orthorhombic Au₃Zr (100) in No. 59 was studied in r²SCAN+rVV10, where its surface energy per unit area equals 1.68 J m⁻².